Computed values

HfCl4 adsorbed on a full inhibitor layer of pivalic acid (bound by tBuCOOH → C5H9O2* + ½ H2; 3.4 per nm²), less one molecule per cell, on bare Cu(111) (1.48 nm² cell, gas at 10 Pa) was studied in transition-state theory on rev-vdW-DF2//r2SCAN+rVV10 (remark: not checked against measurements; the inhibitors move aside, over an unknown barrier; with estimated vibrations), where its log10 θ_mol,eq (fractional, non-reactive) at 250 °C equals 0.0.
MoCl5 adsorbed on a full inhibitor layer of butylamine (bound by BuNH2 → C4H10N* + ½ H2; 5.9 per nm²) on Mo(110) (clean surface) (surface cell area 1.54 nm², p = 10 Pa) was studied in transition-state theory on r2SCAN+rVV10 (remark: not checked against measurements; each molecule is taken to wait as the bound ion; it binds more strongly between the inhibitors; the adsorbed precursor is ionized, so this holds only at about one per cell; with estimated vibrations), where its log10 θ_mol,eq (fractional, non-reactive) at 400 °C equals -1.4.